Calculated properties

formula & symmetry & system & functional & remark & principal ¹⁷O hyperfine value (smallest in size) [MHz] & principal ¹⁷O hyperfine value (middle in size) [MHz] & principal ¹⁷O hyperfine value (largest in size) [MHz] & core-polarization part of the isotropic ¹⁷O hyperfine coupling [MHz] \\
\hline
monoclinic hafnium(IV) oxide & P2₁/c, #14 & Nb_{Hf} center, charge -1, spin 1, about C1 symmetry, nucleus: O with 3 Hf at 2.13 to 2.21 Å and 1 Nb at 2.22 Å, 2.22 Å from the atom with the most spin & HSE06 & - & 1.64 & -1.78 & 4.63 & 1.15 \\
anatase titanium(IV) oxide & I4₁/amd, #141 & Fe_{Ti} center, charge +2, spin 2, about Cs symmetry, nucleus: O with 1 Fe at 1.86 Å and 2 Ti at 1.99 to 2.01 Å, 1.86 Å from the atom with the most spin & HSE06 & a lower, rearranged state exists & -1.89 & 5.00 & -12.4 & 1.12 \\
beta-gallium sesquioxide & - & Co_{Ga} center, charge -1, spin 3/2, on the Ga site with 6 O at a mean 2.00 Å, about Cs symmetry, nucleus: O with 2 Ga at 1.81 Å and 1 Co at 2.00 Å, 2.0 Å from the atom with the most spin & HSE06 & - & -14.3 & -17.5 & -21.0 & 1.52 \\
Si2N2O & Cmc21 & vacancy of O next to a vacancy of Si, charge 0, spin 1, about C1 symmetry, nucleus: O with 2 Si at 1.61 to 1.64 Å, 5.21 Å from the atom with the most spin & HSE06 & the ground state is unsure & -0.97 & -1.08 & -4.46 & 0.74 \\
wurtzite aluminium nitride & - & V_{N}–O_{N}, charge -1, spin 1/2, about Cs symmetry, nucleus: O with 3 Al at 1.81 to 1.89 Å, part of the defect, 2.54 Å from the atom with the most spin & HSE06 & - & -0.71 & -1.76 & -2.90 & 0.60 \\
rocksalt magnesium monoxide & - & V_{Mg}–N_{O}, charge -2, spin 1/2, about C4v symmetry, nucleus: O with 5 Mg at 1.97 to 2.05 Å, 3.11 Å from the atom with the most spin, mean of 4 alike & HSE06 & - & -1.62 & -1.62 & -7.86 & 1.49 \\
B4 zinc monoxide & - & V_{O}–Cu_{Zn}, charge +2, spin 1/2, about Cs symmetry, nucleus: O with 4 Zn at 1.97 to 1.98 Å, 5.07 Å from the atom with the most spin & HSE06 & - & -0.73 & -0.73 & -2.93 & 0.54 \\
alpha-quartz silicon(IV) oxide & P3₂21, #154 & P_{Si}–N_{O}, charge +1, spin 1/2, about C1 symmetry, nucleus: O with 2 Si at 1.60 to 1.62 Å, 2.69 Å from the atom with the most spin & HSE06 & - & 4.82 & 4.86 & -16.0 & 5.60 \\
theta-Al2O3 & C2/m & vacancy of Al, charge +2, spin 3/2, on the Al site with 4 O at a mean 1.77 Å, about C1 symmetry, nucleus: O with 3 Al at 1.80 to 1.96 Å, 2.98 Å from the atom with the most spin & HSE06 & a lower, rearranged state exists; the state is in doubt; the ground state is unsure & 13.1 & 13.5 & -69.5 & 23.3 \\
indium gallium zinc oxide (InGaZnO₄) & P2/m, #10 & Hᵢ–V_{Ga}, Ga and Zn ordered in rows, charge -1, spin 1/2, about C1 symmetry, nucleus: O with 1 Ga at 1.89 Å and 1 Zn at 2.00 Å, with the most spin & HSE06 & this charge is never the stable one & 74.5 & 75.6 & -287 & 104 \\
ZrSiO4 & I41/amd & vacancy of Zr, charge +1, spin 1/2, about C1 symmetry, nucleus: O with 1 Si at 1.60 Å and 2 Zr at 2.15 to 2.30 Å, 2.76 Å from the atom with the most spin & HSE06 & the state is in doubt & 2.98 & 3.13 & -9.81 & 3.33 \\
rutile germanium(IV) oxide & P4₂/mnm, #136 & V_{Ge} center, charge -1, spin 1/2, about Cs symmetry, nucleus: O with 2 Ge at 1.76 to 1.77 Å, 2.24 Å from the atom with the most spin, mean of 2 alike & HSE06 & the state is in doubt & -38.4 & -38.5 & -62.3 & 5.66 \\